| compound | case | method | remark | minimum E_seg with respect to an equivalent bulk RuAl site (negative if bound) [eV] |
|---|---|---|---|---|
| interstitial O at the Σ7 (321)[-111] symmetric tilt grain boundary in CsCl-type RuAl | 1.0 solute atoms per nm² | r2SCAN | not checked against measurements | -1.01 |